1. interstitial O near the interface of amorphous ZrO2 on amorphous Al2O3, 3.2 Å into the amorphous ZrO2 from interface 2, bonded to 2 O at charge +2, bonded to 3 Zr at charge -2: DFT-HSE06 (remark: one site in one model; a metastable level; the defect moves or rebonds away from this site; its depth differs with its charge; this method missed its lab check) (0/-1) charge transition level above the VBM of amorphous ZrO2 2.02 eV, separation between the amorphous ZrO2 conduction-band edge and the 0/-1 trap level, EC − Et 3.05 eV, (0/-1) charge transition level above the VBM of amorphous Al2O3 1.63 eV, separation between the amorphous Al2O3 conduction-band edge and the 0/-1 trap level, EC − Et 3.81 eV, (-1/-2) charge transition level above the VBM of amorphous ZrO2 1.58 eV, separation between the amorphous ZrO2 conduction-band edge and the -1/-2 trap level, EC − Et 3.48 eV